Calculated properties

At the LDA level, Al3P2Sb [Immm] shows a mean atomic volume of 18.1 A^3/atom. At the r2SCAN level, hexasodium disilicate (Na6Si2O7) [#13] (under biaxial strain of -1% in the (001) plane) shows an average electron effective mass of 0.49 m_0. According to r2SCAN, Sn2IrLiO6 [#146] has an elastic stiffness coefficient c33 of 195.8 GPa, an elastic stiffness coefficient c44 of 88.15 GPa, a Poisson's ratio (Hill) of 0.290, a polycrystalline longitudinal elastic wave velocity v_l of 5.627 km s⁻¹, a shear sound speed (polycrystalline) of 3.058 km s⁻¹ and a Debye temperature (elastic) of 452.8 K. At the PBEsol level, HgCd2S2Te [P3m1] shows a ΔH_f of -0.38 eV atom⁻¹. According to PBEsol, Ba2GeS3 [#15] has a mean atomic volume of 28.3 A^3/atom. According to r2SCAN, YNi2B2 [Fddd] (+2% uniaxial strain along [001], other dimensions held) has a computed band gap of 0.00 eV. According to PBEsol+DMFT, RuIr3O8 [#71] has a largest screened d-shell local moment in the paramagnetic phase of 0.296 Bohr magnetons, a largest unscreened (instantaneous) d-shell local moment of 1.426 Bohr magnetons and a quasiparticle mass enhancement 1/Z of 1.121. At the HSE06 level, Sn3U [#123] shows a density of electronic states g(E) within roughly 0.4 eV on either side of the Fermi level of 0.438 states/eV per atom and a highest spin magnetic moment among all atomic sites of 2.509 Bohr magnetons.